{"formula": "ordered Cs₁.₅Rb₀.₅Se", "sg": "P4̄m2", "case": "pressurized to 0.5 GPa", "xc": "PBEsol", "remark": "without LO-TO splitting", "highest-frequency Γ mode without LO–TO splitting [cm^-1]": 111}